Computed values

HfTiSi (P4/nmm) by PET-OMat-S (machine-learned potential) (remark: without LO-TO splitting) -> highest Γ-point phonon frequency 339 cm^-1
In4GaP2Sb3 (R3m), +0.8% biaxial strain in the (0001) plane by vdW-DF-cx -> strain energy 1.231 meV/atom, average of the two in-plane principal stresses (tension taken as positive) 0.789 GPa